DFT results

amorphous InGaZnO4 of low density (5.53 g/cm³), interstitial H (charge 0; as H on metal; nearest metals Zn at 1.8 Å, Zn at 1.8 Å, Zn at 3.4 Å, Zn at 3.4 Å and Ga at 3.5 Å) by r²SCAN (remark: not checked against measurements; a learned potential made the glass; this form is never the stable one in HSE06) => rms EPR linewidth ΔB_rms (whole pattern, In, Ga and H hyperfine structure) 16.5 mT, square root of the second central moment of the full EPR spectrum due to In, Ga and H hyperfine interactions without the nucleus contributing most 3.7 mT, normalized participation ratio of the spin density (~170-atom cell) 0.041